Calculated properties

Within r2SCAN+rVV10, the reaction O-H* + InMe2(dmp) → O-InMe(dmp)* + CH4 (first ligand exchange; dmp = 3-dimethylaminopropyl) on α-cristobalite SiO2(101) with a single-silanol density of 4.9 nm⁻² (periodic cell with a 1.63 nm² cross section) is found to have a highest occupied level of the slab (before the step, relative to vacuum) of -8.31 eV, a lowest unoccupied level of the slab (before the step, relative to vacuum) of -1.60 eV and a change in the cell's outward dipole (at the transition state, from the surface before the step) of 0.82 e Å.